Compound & Space group & Case & Method & Result \\
\hline
Ga$_2$Al$_3$Sb$_2$As$_3$ & Cm & - & r²SCAN & average electron effective mass 0.27 m_e \\
GeSiO$_4$ & C2 & uniaxial strain ε = -4.5% along [001] & rigid-ion Morse (force field) & average volume per atom 16.6 Å³ per atom \\
MnFe$_2$Pt$_4$Ni$_5$ & Pmmm & - & GGA-PBE & computed VBM–CBM gap 0.00 eV \\
Ag$_8$O$_3$S & P$\bar{4}$2m & - & GGA-PBEsol & average volume per atom 18.9 Å³ per atom \\